Formula; Case; Theory; Remark; Calculated direct band gap [eV]
rock-salt germanium(II) telluride; pressure: 2 GPa; r²SCAN; doubtful: the gap is so narrow that the bands may be crossed or inverted; 0.042